Mg_Nb in a-Ni₆₀Nb₄₀, averaged over the different sites | DFT-r2SCAN (remark: this method missed its lab check; a learned potential made the glass; only 2 sites gave a value; sites were chosen for an easy hop of the host's atom) | difference in vacancy-mediated diffusion activation energy from Nb self-diffusion, taken as barrier difference less vacancy binding energy -0.48 eV